First-principles data

When Sr3NCl3 (space group Pm-3m) is calculated with PET-OMat-S+D3(BJ) (machine-learned potential), the formation energy from the elements is -2.00 eV atom⁻¹.
When In8P3As5 (space group R3m) is calculated with PET-MAD-S 1.6+D3(BJ) (machine-learned potential), the elastic stiffness coefficient c44 is 22.54 GPa.
When Ga3NO3 (space group R-3m) (+1% uniaxial strain along [11-20]) is calculated with DFT (PBE), the V/N is 10.8 Å^3/atom.
When the lanthanum scandium gallium nitride LaScGaN3 (space group P3m1) is calculated with PET-OMat-S (machine-learned potential) (remark: without LO-TO splitting), the highest-frequency Γ mode without LO–TO splitting is 567 cm^-1.
When the scandium indium nitride Sc3InN4 (space group P-43m) is calculated with revPBE, the calculated smallest direct gap is 2.241 eV.
We ran DFT (PBE) on tetragonal CoLa2O4 (space group I4/mmm) (+2% uniaxial strain along [100], other dimensions held) (remark: doubtful) and found that its magnetization M is 0.31 μB per atom.
We ran SevenNet-0+D3(BJ) (machine-learned potential) on the lead aluminum zirconium oxide PbAl2ZrO6 (space group R32) and found that its V/N is 10.5 Å^3/atom.
We ran DFT (PBE) on layered LCO (-1.5% biaxial strain in the (11-20) plane) (remark: doubtful) and found that its reciprocal of the direction-averaged inverse hole effective mass is 4.078 m₀.